Task: estimate the PET-OMat-S+D3(BJ) (machine-learned potential) result for Sb$_{2}$Se$_{2}$Te [R3m, rhombohedral] (under biaxial strain of -2% in the (0001) plane).
Answer: energy relative to the unstrained cell 4.352 meV/atom and mean in-plane stress, positive in tension -1.308 GPa

Task: estimate the Stillinger-Weber (force field) result for Zn$_{2}$SeTe [P3m1, trigonal] (uniaxial strain ∥ [0001]: -2.4%).
Answer: energy relative to the unstrained cell 3.923 meV/atom and uniaxial stress, positive in tension -2.032 GPa

Q: What does DFT-PBE give for a 2D sheet of PdPtSe$_{2}$S$_{2}$ (+2.25% uniaxial strain along the shortest lattice vector, other dimensions fixed)?
A: The energy relative to the unstrained cell is 3.926 meV/atom and the uniaxial stress, positive in tension is 1.156 N/m.

Q: What does PET-MAD-S 1.6 (machine-learned potential) give for WSiC2 [P3m1] (+2.4% biaxial strain in the (10-10) plane, other dimensions held)?
A: The energy relative to the unstrained cell is 22.92 meV/atom and the mean in-plane stress, positive in tension is 12.73 GPa.